DFT results

According to DFT (r2SCAN), an In atom (bonded to 5 O; 3.90 Å from the defect) at an O vacancy holding two H (charge 0; as two H on metals; the missing O was bonded to 3 In; nearest metals In at 2.0 Å, In at 2.1 Å, In at 2.2 Å, In at 3.3 Å and Zn at 3.3 Å) in In-Zn-O in the amorphous phase (In:Zn at. ratio 5:1) (remark: such values missed their lab check, which had only other elements; a learned potential made the glass) has a quadrupole coupling C_Q of ¹¹⁵In of 238 MHz and a field-gradient asymmetry η of 0.56. According to HSE06 + one-dimensional multiphonon theory, C_Al in alpha-alumina (net spin 1 μB at charge 0 and 0 μB at charge -1) (remark: it has rearranged away from the named sites; other routes probably dominate; such values missed their lab check badly, and real capture can be far faster) has a direct multiphonon capture cross-section at 300 K (hole capture at charge -1) of 1.6e-20 cm², a direct multiphonon capture cross-section at 150 K (hole capture at charge -1) of 1.7e-20 cm², a direct multiphonon capture cross-section at 450 K (hole capture at charge -1) of 3e-20 cm², a direct multiphonon capture coefficient at 300 K (hole capture at charge -1) of 1.3e-13 cm³/s and an activation energy of the capture cross-section near 300 K (hole capture at charge -1) of 0.02 eV. At the PBEsol on HSE06 geometries level, Al on Hf's site next to Ti on Hf's site in HfZrO4 (Pc) (polar orthorhombic phase, Hf and Zr in alternate (001) planes, charge 0, spin 1/2, about C1 symmetry, nucleus: Zr with 7 O at 2.05 to 2.34 Å, 3.57 Å from the atom with the most spin) (remark: a lower, rearranged state exists; the isotropic part lacks core polarization) shows an axial ⁹¹Zr hyperfine coupling b (A∥ = a + 2b) of -0.50 MHz. According to HSE06 ΔSCF on r2SCAN+rVV10 geometries, an F atom (bonded to C, and to Hf of the surface) of intact adsorbed CH3F on amorphous HfO₂ with 6.7 OH groups/nm² (coverage 0.84 per nm²) (remark: not checked against measurements; one small patch, and a learned potential made the glass) has a core-level F 1s binding-energy shift (relative to F bonded to C in gaseous CH3F) of -0.57 eV.